Calculated properties

Formula, System, Theory, Remark, "Trap energy E_T − E_V for the +3/+2 transition, with respect to the a-InGaZnO4 valence band [eV]", "Trap energy E_T − E_V for the +1/0 transition, with respect to the a-InGaZnO4 valence band [eV]"
"C_O with an additional H near the a-SiO2/a-InGaZnO4 interface, model 2", 3.4 Å from interface 2 on the amorphous InGaZnO4 side, r2SCAN, one site in one model; one charge is only metastable; the glass itself may hold the carrier; includes a wider rearrangement of the stack; the same calculation in HSE06 missed its lab check, 1.53, 1.56